Calculated properties

Ge3Si3N8 in Cc, neutral Si-on-Ge antisite (site 1 of 3), 28-atom cell, from the pure elements / PBE+D3(BJ) (remark: doubtful: it includes the strain energy of another functional's geometry) / defect formation energy: -2.25 eV
TaSiC2 in P3m1, V_Si^0 defect (site 2 of 4), 48-atom cell, from the pure elements / PBEsol / defect formation energy: 6.67 eV
B2 CoFe in Pm-3m, V_Co^0 defect, 32-atom cell, Co-rich / SevenNet-l3i5 (machine-learned potential) / defect formation energy: 1.25 eV
HfSiO4 in Cmmm, V_Si^0 defect, 24-atom cell, from the pure elements / MACE-MPA-0+D3(BJ) (machine-learned potential) / defect formation energy: 12.59 eV
Mg3La3TlGa2 in P3, neutral La-on-Mg antisite, 27-atom cell, from the pure elements / LDA (remark: doubtful: it includes the strain energy of another functional's geometry) / defect formation energy: 0.66 eV
CoNiSi4 in P4/mmm, V_Ni^0 defect, 24-atom cell, from the pure elements / optB86b-vdW (remark: doubtful: it includes the strain energy of another functional's geometry) / defect formation energy: 2.40 eV
Sn3Ge3N8 in R3, V_Ge^0 defect, 28-atom cell, from the pure elements / PET-OMat-S (machine-learned potential) / defect formation energy: 6.81 eV
LaCrAsS in P4/nmm, As_Cr^0 defect, 32-atom cell, from the pure elements / MACE-MPA-0 (machine-learned potential) / defect formation energy: 0.13 eV
MoN in P6_3/mmc, V_N^0 defect, 32-atom cell, N-rich / PET-OMAD-S (machine-learned potential) / defect formation energy: 1.64 eV
Si5C4Ge in Cm, V_Si^0 defect (next to 2 C), 30-atom cell, from the pure elements / PBE+D3(BJ) (remark: doubtful: it includes the strain energy of another functional's geometry) / defect formation energy: 0.95 eV
CSi5 in P3m1, V_Si^0 defect (site 5 of 5), 24-atom cell, Si-rich / LDA (remark: doubtful: it includes the strain energy of another functional's geometry) / defect formation energy: 2.51 eV
CoZnSiO4 in Imma, V_Co^0 defect, 28-atom cell, from the pure elements / PBEsol / defect formation energy: 1.45 eV